NaSrBi₆ [#225], H at an interstitial site (Hᵢ) by r2SCAN+rVV10 → partial atomic volume of a single added H atom 8.7 Å³, Δμ_tot of the cell upon incorporation of a single H atom 0.00 Bohr magnetons
cubic Mg₂Ge, H at an interstitial site (Hᵢ) by DFT (r2SCAN) → partial atomic volume of a single added H atom 1.4 Å³, Δμ_tot of the cell upon incorporation of a single H atom 0.00 Bohr magnetons
Co₅Ga [#123], H at an interstitial site (Hᵢ) by DFT (r2SCAN) → partial atomic volume of a single added H atom 2.8 Å³, Δμ_tot of the cell upon incorporation of a single H atom -0.10 Bohr magnetons, total moment difference M_tot(host) − M_tot(host + one H atom) 0.10 Bohr magnetons
MgCd₂BeTe₄ [#82], H at an interstitial site (Hᵢ) by DFT (PBEsol) → partial atomic volume of a single added H atom -2.2 Å³, Δμ_tot of the cell upon incorporation of a single H atom 0.00 Bohr magnetons
In₂Al₄O₉ [#165], H at an interstitial site (Hᵢ) by DFT (r2SCAN) → partial atomic volume of a single added H atom 8.2 Å³, Δμ_tot of the cell upon incorporation of a single H atom 0.00 Bohr magnetons
ZnAl₂SnAs₄ [#82], H at an interstitial site (Hᵢ) by r2SCAN+rVV10 → partial atomic volume of a single added H atom 14.2 Å³, Δμ_tot of the cell upon incorporation of a single H atom 0.00 Bohr magnetons
Sr₃Sc₂Si₃O₁₂ [#230], H at an interstitial site (Hᵢ) by DFT (r2SCAN) → partial atomic volume of a single added H atom 7.8 Å³, Δμ_tot of the cell upon incorporation of a single H atom 0.89 Bohr magnetons
BeWN2 [R3m], interstitial H by DFT (r2SCAN) → partial atomic volume of a single added H atom 3.3 Å³, Δμ_tot of the cell upon incorporation of a single H atom 0.00 Bohr magnetons